Task: estimate the r2SCAN meta-GGA result for interstitial H (charge 0; as H on metal; nearest metals Zn at 1.8 Å, Ga at 2.2 Å, Zn at 2.4 Å, Zn at 2.6 Å and Ga at 2.7 Å) in a-InGaZnO4 (cooling rate 3 K/ps) (remark: not checked against measurements; a learned potential made the glass; this form is never the stable one in HSE06).
Answer: rms EPR linewidth ΔB_rms (whole pattern, In, Ga and H hyperfine structure) 18.6 mT, residual In, Ga and H hyperfine-induced ESR width without the dominant nucleus (SD of the full spectrum about its centre) 5.7 mT and spin PR (fraction of the ~170-atom supercell) 0.032